formula; space group; theory; result; experiment
NbO6Re; #146; r2SCAN+rVV10; "density 5.99 g/cm³; energy above competing phases 15 meV/atom; cohesive energy 6.18 eV/atom"; -
HfSnZr; #139; r²SCAN; "density 9.53 g/cm³; cohesive energy 5.55 eV/atom"; -
GeO24Sr8Ti7; #148; r²SCAN; "density 5.25 g/cm³; energy above competing phases 3 meV/atom; cohesive energy 6.31 eV/atom"; -
LaZrOs4; P63mc; GGA-PBE; "density 15.05 g/cm³; energy above competing phases 124 meV/atom; cohesive energy 7.45 eV/atom; states at Fermi level 1.00 per eV per atom"; -
LaNaS2; #5; r²SCAN; "density 3.69 g/cm³; energy above competing phases -57 meV/atom; cohesive energy 4.86 eV/atom"; -
Th2Ir2Pb; P4/mbm; r²SCAN; "density 14.85 g/cm³; energy above competing phases -4 meV/atom; cohesive energy 6.65 eV/atom; states at Fermi level 0.49 per eV per atom"; -
GdMg2; #194; r²SCAN; "density 4.28 g/cm³; energy above competing phases -13 meV/atom; cohesive energy 2.59 eV/atom; states at Fermi level 0.93 per eV per atom"; -
KBaScGe2O7; P-1; r²SCAN; "density 4.46 g/cm³; energy above competing phases -16 meV/atom; cohesive energy 5.47 eV/atom"; -
B2 TiZn; Pm-3m; r2SCAN+rVV10; "density 6.25 g/cm³; cohesive energy 3.53 eV/atom; states at Fermi level 0.218 per eV per atom"; -
AuCaSi; #44; r²SCAN; "density 7.33 g/cm³; energy above competing phases -9 meV/atom; cohesive energy 4.14 eV/atom; states at Fermi level 0.29 per eV per atom"; -
Ca2CuSi2; #63; r²SCAN; "density 3.05 g/cm³; energy above competing phases 20 meV/atom; cohesive energy 3.98 eV/atom; states at Fermi level 0.36 per eV per atom"; -
KB4O6Br; P3; r²SCAN; "density 1.85 g/cm³; energy above competing phases 60 meV/atom; cohesive energy 6.06 eV/atom"; -
F6PbTh; #187; r²SCAN; "density 8.09 g/cm³; energy above competing phases 41 meV/atom; cohesive energy 5.44 eV/atom"; -
Cs4F7Li3; #150; DFT-LDA; density 3.83 g/cm³; -
La3Sb5Ti; #193; r2SCAN+rVV10; "density 7.16 g/cm³; energy above competing phases -18 meV/atom; cohesive energy 4.69 eV/atom; states at Fermi level 0.31 per eV per atom"; -
GaLa2Rh3; #166; r²SCAN; "density 9.53 g/cm³; energy above competing phases -21 meV/atom; cohesive energy 5.36 eV/atom; states at Fermi level 0.37 per eV per atom"; -
Ir3P4Pt2Ru3; #215; r²SCAN; "density 13.50 g/cm³; energy above competing phases 47 meV/atom; cohesive energy 5.91 eV/atom; states at Fermi level 0.47 per eV per atom"; -
anticotunnite Cs2S; -; r2SCAN+rVV10; "density 4.23 g/cm³; energy above competing phases -170 meV/atom; cohesive energy 2.82 eV/atom"; density 4.19 g/cm³ (direct density measurement), cohesive energy 2.74 eV per atom (heats of formation)
CsI3Mg; #194; r2SCAN+rVV10; "density 4.46 g/cm³; energy above competing phases -17 meV/atom; cohesive energy 2.87 eV/atom"; -
CsFeO2; Fd-3m; r2SCAN+U; "density 4.71 g/cm³; energy above competing phases 23 meV/atom"; -
Cs2Cu9Te2Se5; I4mm; GGA-PBE; "density 6.25 g/cm³; energy above competing phases 13 meV/atom; cohesive energy 3.16 eV/atom; states at Fermi level 0.39 per eV per atom"; -
AlCoIr6; #225; r²SCAN; "density 18.67 g/cm³; energy above competing phases 87 meV/atom; cohesive energy 6.56 eV/atom"; -
LuPtY2; #62; r²SCAN; "density 8.32 g/cm³; energy above competing phases 35 meV/atom; cohesive energy 5.31 eV/atom; states at Fermi level 1.00 per eV per atom"; -
ReAlSi; I4mm; r²SCAN; "density 9.92 g/cm³; energy above competing phases 14 meV/atom; cohesive energy 5.78 eV/atom"; -